Simulation summary

| Compound | Symmetry | Method | Result |
|---|---|---|---|
| B4CaTi | P6/mmm | PBE | crystal density 3.56 g cm⁻³; E_compound − E_competing phases 99 meV per atom; E_coh per atom 5.96 eV per atom; DOS at the Fermi level 0.35 per eV per atom |
| cubic potassium bismuthate | Pn-3 | r2SCAN | crystal density 5.83 g cm⁻³; E_compound − E_competing phases 6 meV per atom; E_coh per atom 3.61 eV per atom |
| orthorhombic NaTaO3 | Pnma | r2SCAN | net magnetic moment μ 0.0 Bohr magnetons per atom |
| Nb4Ni3Si4 | Pm | r2SCAN | crystal density 6.98 g cm⁻³; E_compound − E_competing phases 113 meV per atom; E_coh per atom 5.95 eV per atom; DOS at the Fermi level 0.41 per eV per atom |
| layer of Al3InAs4 on +1%-strained Al3GaAs2Sb2, starting with the anion plane | - | PBEsol | unsigned barrier strain 3.29 % |
| Cs2Pd2Pt | C2/m | a learned potential, on a structure that the potential relaxed and DFT didn't | mean atomic volume of the structure optimised with a machine-learned potential and not with DFT 29.79 Å³/atom; formation energy from a machine-learning potential on its own relaxed structure without DFT relaxation 0.160 eV per atom; machine-learned force field energy above the hull of competing phases (MLFF-optimised geometry, not optimised by DFT) 186 meV per atom |
| Ba2SrH6 | P-62m | r2SCAN | calculated min. direct gap 3.86 eV |
| AcPdGe3 | I4mm | r2SCAN | ΔHf -0.7 eV per atom |